| compound | symmetry | system | method | result |
|---|---|---|---|---|
| Sc3Pt2Al | No. 71 | under biaxial strain of -1% in the (001) plane | r²SCAN | electronic density of states near the Fermi level (within about 0.2 eV) 0.592 states/eV per atom; strain energy 1.836 meV/atom; average in-plane stress (tensile positive) -1.685 GPa |
| AgCuAl2 | No. 67 | lattice fixed to that of IrCuAl2 | r2SCAN+SOC | electronic density of states near the Fermi level (within about 0.2 eV) 0.293 states/eV per atom |